Computed values

Within HSE06 hybrid DFT, Ga substituting for Ta in ferroelectric strontium bismuth tantalate is found to have a distance between Ga and its nearest neighbor O in the +2 charge state of 1.86 angstrom, a distance of the Ga atom from the lattice site, charge +2 of 0.32 angstrom, a distance between Ga and its nearest neighbor O in the +1 charge state of 1.84 angstrom, a distance of the Ga atom from the lattice site, charge +1 of 0.41 angstrom, a distance between Ga and its nearest neighbor O in the 0 charge state of 1.85 angstrom and a distance of the Ga atom from the lattice site, charge 0 of 0.32 angstrom.
the intermediate in the aqueous oxidation of the Si-H bond of Si(SiH3)F2-H (a cluster model of silicon) by H2O2 with F⁻ (3 further explicit waters, etchant at 1 mol/L, its parts already together, multistep oxidation; at this point: adduct) was studied in ωB97M-V/SMD//B3LYP-D4, where its bond order (Wiberg) of the Si–H linkage to the departing fragment equals 0.83, its intrinsic atomic orbital partial charge on the central silicon atom equals 1.31 e, its q_IAO(leaving H) equals -0.22 e and its Si–O Wiberg index for the newly created bond equals 0.51.
Within PBEsol ΔSCF on r²SCAN geometries, C substituting for O complexed with Ga substituting for Al in sapphire (alumina) (charge +2, atom: Al with 5 O at 1.78 to 2.02 Å and 1 C at 2.05 Å, 2.0 Å from the defect) (remark: such values missed their lab check, which had only other elements) is found to have an Al 2p XPS chemical shift relative to the defect-free host of 0.77 eV.
Within HSE06-D3(BJ)//r²SCAN+rVV10, the reaction PH3(g) → PH2* + H* (dissociative adsorption; PH2 goes to the In rest atom and H to the In adatom) at an adatom and the nearest rest atom (bare In and bare In) on InN(0001)-(2×2)-In_ad, clean surface (1.30 nm² supercell) (remark: r2SCAN+rVV10 missed its lab check on barriers; its electronic state is in doubt) is found to have a transition-state energy relative to the separated reactants of -0.38 eV and an activation energy of the reverse reaction of 1.12 eV.
Within r2SCAN meta-GGA, N substituting for O complexed with P substituting for Ge in quartz-type germanium dioxide (charge 0, C1 symmetry, local vibrational mode: the 3rd highest of 7, shared by the defect's P and N, in a phonon gap) is found to have a fraction of the mode's kinetic energy localized on the defect's N atom of 0.34, a fraction of the mode's kinetic energy localized on the defect's P atom of 0.27, a fraction of the mode's kinetic energy on an O atom 1.58 Å from the defect's P (largest fraction among 3 such atoms) of 0.16, a squared amplitude of the normalized mass-weighted eigenvector on a Ge atom 1.75 Å from the defect N of 0.08, a proportion of the vibrational mode's kinetic energy carried by an O neighbour 1.58 Å away from the P of the defect (2nd greatest share of 3 such neighbours) of 0.05 and a mode kinetic energy fraction on O at 1.58 Å from the defect P atom (3rd highest value among 3 such neighbors) of 0.04.
Within r²SCAN+rVV10, the band of the symmetric N-H stretch of weakly hydrogen-bonded NH2 bonded to Ga (4 modes per cell) at the reacting site before the step N-H* + HfCl4 → N-HfCl3* + HCl on GaN(10-10) surface with each top-layer Ga capped by one NH2 and each top-layer N by one H (1.0 nm² surface cell) (remark: rough for a hydrogen-bonded group) is found to have a Morse estimate of the anharmonic vibrational wave number of 3225 cm⁻¹.
an O dangling bond (backed by three Hf) with added H near the interface of amorphous HfO2 on monolayer WS2 (within non-crystalline HfO2, 1.9 Å from interface no. 1) was studied in HSE06+D3(BJ) (remark: one site in one model; a lower structure may be missing; not checked against measurements), where its E_b(H) at constant q = 0 (vs. free H atom, E_b > 0 means bound) equals 5.25 eV, its energy released on binding a free H atom, Fermi level at the valence band maximum of monolayer WS2 equals 4.61 eV, its E_b (>0 bound, free H atom reference) at midgap E_F in ML WS2 equals 3.58 eV and its E_b (>0 bound, free H atom reference) with E_F at the CBM of ML WS2 equals 2.54 eV.
Within RPBE//r²SCAN+rVV10, the reaction Zn* + 2 F* + NMe3(g) → Zn vacancy + ZnF2(NMe3)(g) at a top Zn atom (originally bonded to 5 F) on (110) ZnF2 (1.65 nm² supercell) (remark: not checked against measurements) is found to have a total reaction energy per atom removed of 1.20 eV.
A Ga atom (bonded to 4 O at 1.82 to 1.90 Å) in amorphous indium gallium zinc oxide with an atomic ratio of In:Ga:Zn = 3:2:1 (sample 3, generated by quenching, no defect introduced) was studied in HSE06 on r²SCAN geometries (remark: such values missed their lab check; a learned potential made the glass), where its ⁷¹Ga C_Q equals -21.4 MHz.
the reaction Ta((CH3)3CN)(N(CH3)2)N* + H* → Ta((CH3)3CN)N* + HN(CH3)2* on N-terminated ε-TaN(10-11) was studied in optB88-vdW//rev-vdW-DF2 (remark: the same calculation in rev-vdW-DF2 missed its lab check; the saddle is only one stage's, and another may be higher; DFT didn't follow the whole path), where its E_a relative to separately adsorbed reactants equals 2.37 eV.
a freestanding AlN thin film with (110) surfaces and 10 cation layers derived from the Fm-3m rocksalt structure ((2×2) surface cell of 46 Å², 2 HF adsorbed per side) was studied in r²SCAN on r²SCAN+rVV10 geometries (remark: not checked against measurements; sensitive to the arrangement of H), where its absolute vacuum-level difference between the two surfaces equals 0.00 eV.
Within RPBE, Nb_4 cluster on TiN(111) with NH at 100% of the next-layer N sites (lowest-energy structure found, unreacted with the surface) (remark: the same calculation in r2SCAN+rVV10 missed its lab check; a much lower form may have been missed; a larger cell may hold a lower, longer shape; rests on an intact structure that is metastable against reacting with the surface; an idealized termination) is found to have an energy per atom to break the cluster up completely into isolated adatoms on the surface of 0.38 eV, an E_(N−1) + E_1 − E_N (adsorbed clusters and isolated adatom) of 0.76 eV, a per-atom energy with the bulk metal as zero of 1.78 eV, an average binding energy per atom of the supported cluster, free-atom reference (positive = bound) of 4.61 eV and a fragmentation energy into adsorbed clusters of 2 and 2 atoms of 0.96 eV.
An O atom (bonded to 1 In, 1 Ga and 1 Zn; 3.40 Å from the defect) at an O vacancy (charge 0; the missing O was bonded to 4 In; nearest metals In at 2.0 Å, In at 2.1 Å, In at 2.5 Å, In at 2.7 Å and Ga at 3.4 Å) in amorphous indium gallium zinc oxide with an atomic ratio of In:Ga:Zn = 4:1:1 was studied in r2SCAN meta-GGA (remark: not checked against measurements; a learned potential made the glass; with the core hole its sign may differ), where its O 1s BE shift (initial state only) vs. mean O BE of the defect-free film equals -0.27 eV and its defect-induced initial-state shift in the O 1s binding energy of the same atom equals -0.11 eV.
Ru_i diffusion in Ti (titanium) (P6_3/mmc) was studied in optB86b-vdW on r²SCAN geometries (remark: the same calculation in r2SCAN missed its lab check), where its maximum saddle-point energy along the path, referenced to the guest atom on a substitutional site equals 1.58 eV.
An O atom (bonded to 2 In, 1 Ga and 1 Zn; to 1 In, 1 Ga and 1 Zn without the defect; 2.70 Å from the defect) at interstitial H (charge -1; as H on metal; nearest metals Zn at 1.6 Å, Ga at 1.8 Å, Ga at 2.6 Å, Ga at 3.2 Å and In at 3.2 Å) in amorphous indium gallium zinc oxide with an atomic ratio of In:Ga:Zn = 1:2:1 was studied in r2SCAN meta-GGA (remark: such values missed their lab check; a learned potential made the glass; usually not the lowest form at this charge; includes a lasting rearrangement of the glass), where its ¹⁷O quadrupolar coupling constant C_Q equals 6.38 MHz and its electric field gradient asymmetry parameter equals 0.59.
Within PBEsol ΔSCF on r²SCAN+rVV10 geometries, a C atom (bonded to 3 H and C; one of 2 alike) of intact adsorbed HNEt2 on adsorbate-free Ir(111) (at a coverage of 0.98/nm²) (remark: not checked against measurements) is found to have a core-level C 1s binding-energy shift (relative to C bonded to 3 H and C in gaseous HNEt2, after adding the adsorbate-free surface's work function) of -0.52 eV.